DFT results

cubic CaAu7 (space group Fm-3m) by DFT-r2SCAN → DOS at EF 0.38 per eV per atom
CoSc2O4 (space group Fd-3m) by r2SCAN+U shifted to the HSE06 gap → direct absorption onset at α = 10 μm⁻¹ 5.32 eV, optical absorption coefficient for vertical transitions at a wavelength of 589 nm 0.00 per μm, ideal PCE at 0.5 μm absorber thickness (direct transitions only) 0.0 %